{"compound": "S-containing symmetric tilt CSL boundary Σ13 (431)[-111] in fcc-Cu", "system": "solute in place of Cu, solute density per area 3.07 nm⁻²", "method": "r²SCAN", "shortest S-Cu contact [angstrom]": 2.26, "S solute Bader net charge [e]": -0.81, "Δδ_n (normal expansion, relative to clean GB) [angstrom]": 0.04}
{"compound": "amorphous InGaZnO4 generated with a cooling rate of 270 K/ps", "system": "O atom (neighbours Zn at 1.96 Å (which has 4 O), Zn at 2.04 Å (4 O), In at 2.14 Å (5 O), In at 2.31 Å (4 O); 5.13 Å from the defect) at an O vacancy holding one H (charge 0; as H on metal; the missing O was bonded to 2 In and 1 Ga; nearest metals Ga at 1.7 Å, In at 2.3 Å, In at 3.3 Å, Ga at 3.5 Å and Zn at 3.7 Å)", "method": "r²SCAN", "remark": "not checked against measurements; a learned potential made the glass; this form is never the stable one in HSE06", "¹⁷O isotropic hfcc [MHz]": -83.0, "oxygen-17 principal hyperfine parameter A of smallest magnitude [MHz]": -70.0, "intermediate-magnitude ¹⁷O A-tensor principal component [MHz]": -70.0, "largest-magnitude principal value of the ¹⁷O hyperfine tensor [MHz]": -109}
{"compound": "4H-silicon carbide", "space_group": "P63mc", "system": "Ar in an interstitial position (Ar_{i})", "method": "HSE06", "remark": "the carriers may be the host's own; a lower state may be missing; a charge may not be stable; this method missed its lab check on levels", "zero-phonon line for hole capture in charge state 0 [eV]": 1.57, "relaxation energy for hole capture in charge state 0 [eV]": 0.64, "average phonon energy for hole capture in charge state 0 [meV]": 87, "Huang–Rhys factor (lower bound) for hole capture in the 0 charge state": 7.4, "classical barrier ΔE_b for non-radiative hole capture in the 0 charge state [eV]": 0.34, "PL band maximum ħω_max for radiative capture of a VBM hole in charge state 0 [eV]": 0.93}
{"compound": "neutral Be atom interacting with a neutral Al atom in vacuum", "system": "lowest electronic state found, positive when Al carries the partial positive charge", "method": "scalar-relativistic r²SCAN", "dipole moment at a separation of 2 Å [D]": -0.30, "dipole moment at a separation of 2.2 Å [D]": -0.25}
{"compound": "Si(111), with one H on each top Si atom", "system": "reaction Si-H* + Hf(NEtMe)4 → Si-Hf(NEtMe)3* + HNEtMe (ligand exchange on a hydrogen-ended surface), cell cross-section 1.15 nm² parallel to the surface", "method": "transition-state theory on rev-vdW-DF2//r²SCAN+rVV10", "remark": "not checked against measurements; crowded by its periodic images; the products lie above the transition state", "lg(k/s⁻¹), adsorbed state → TS, at 100 °C": 4.4, "lg(k/s⁻¹), adsorbed state → TS, at 200 °C": 6.2, "lg(k/s⁻¹), adsorbed state → TS, at 300 °C": 7.4, "lg(k/s⁻¹), adsorbed state → TS, at 400 °C": 8.2}
{"compound": "hexagonal niobium disilicide", "method": "rev-vdW-DF2", "highest phonon wavenumber, LO-TO splitting not included [cm-1]": 397, "zero-point energy [eV per atom]": 0.049, "molar vibrational entropy at 298 K (per mole of formula units) [J/(mol K)]": 66.1}
{"compound": "the reaction AlH(CH3)2* → AlH(CH3)* + CH3* on Al-terminated θ-CuAl2(001) precovered with 15.7 Al per nm²", "system": "1.46 nm² cell", "method": "rev-vdW-DF2", "Al-C separation at the saddle point for the dissociating bond [angstrom]": 2.55, "ν‡ (magnitude of the imaginary frequency, fixed slab) [cm-1]": 131, "q_ads(TS), net Bader charge [e]": -1.14, "E_ZPE(TS) − E_ZPE(IS) [eV]": -0.02}
{"compound": "pristine Ru(0001)", "system": "reaction Ru(chd)(CO)3 → Ru(chd)(CO)2* + CO* (Ru(chd)(CO)3 = tricarbonyl(1,3-cyclohexadiene)ruthenium) at a full inhibitor layer of acetic acid (bound by AcOH → C2H3O2* + ½ H2; 7.6 per nm²), less one molecule per cell,, at a gas pressure of 10 Pa, in a 1.57 nm² simulation cell", "method": "transition-state theory on r²SCAN+rVV10", "remark": "not checked against measurements; from a constrained structure, not a true saddle; the final products' energy is unknown; the inhibitors move aside, over an unknown barrier; with estimated vibrations", "log10 of the net rate per site in s⁻¹ at 150 °C, for this reaction in the absence of competing ones": -30.8, "log10 of the net rate per site in s⁻¹ at 250 °C, for this reaction in the absence of competing ones": -25.7, "log10 of the net rate per site in s⁻¹ at 350 °C, for this reaction in the absence of competing ones": -22.2}
{"compound": "metal-insulator-metal stack of monoclinic (010) HfO2 with (001) TiN electrodes", "system": "Ti atom (bonded to 6 N at 2.07 to 2.17 Å; bonded to the added N; in the electrode's outer plane) at interstitial N (2.1 Å into the monoclinic HfO2(010) from the electrode's outer plane) in a stack", "method": "PBEsol ΔSCF on r²SCAN geometries", "remark": "atoms' shifts narrowly missed their lab check; one small model of the interface; the stack has a lower, rebuilt form; includes a wider rearrangement of the stack; atoms move off their sites", "Ti 2p core-level shift (CLS) referenced to the same atom in the defect-free cell [eV]": 0.22, "Ti 2p binding-energy shift excluding final-state screening, vs. the same atom with no defect [eV]": 0.18, "final-state component of the Ti 2p CLS vs. the same atom in the defect-free cell [eV]": 0.04}
{"compound": "SiO2", "space_group": "P3121", "system": "α-quartz structure, in tension along [2-1-13], other stresses relaxed", "method": "r²SCAN", "remark": "the indices depend on the axes' setting, which may be turned 180° about c from the usual one", "Si-O bond length (most elongated bond of this type) under a tensile strain of 6.9% [angstrom]": 1.625, "Si-O bond length (most elongated bond of this type) under a tensile strain of 7.2% [angstrom]": 1.626, "Si-O bond length (most elongated bond of this type) under a tensile strain of 7.5% [angstrom]": 1.628, "Si-O bond length (most elongated bond of this type) under a tensile strain of 8.8% [angstrom]": 1.634, "Si-O bond length (most elongated bond of this type) under a tensile strain of 10% [angstrom]": 1.641, "Si-O bond length (most elongated bond of this type) under a tensile strain of 12.5% [angstrom]": 1.656}
{"compound": "MoO((CH3)3CN) adsorbed on Mo(111)", "method": "rev-vdW-DF2", "shortest bond from adsorbate Mo to surface Mo [angstrom]": 2.46, "minimum bond length from adsorbed-species nitrogen to surface molybdenum [angstrom]": 2.10, "minimum bond length from adsorbed-species oxygen to surface molybdenum [angstrom]": 2.05, "d(C–C) in the adsorbate [angstrom]": 1.54, "internal Mo-N bond length of the adsorbate [angstrom]": 2.03, "internal C-N bond length of the adsorbate [angstrom]": 1.48}
{"compound": "reaction of adsorbed Al(CH3CH(CH2)CH3) with adsorbed H to form adsorbed Al and adsorbed CH3CH(CH3)CH3 on the Al/Co-terminated CoAl(110) surface", "method": "r²SCAN+rVV10//rev-vdW-DF2", "remark": "this method puts whole depositions too far uphill; the slab's lower magnetic state isn't used", "reaction energy E_rxn, non-interacting separate adsorbates [eV]": 0.87}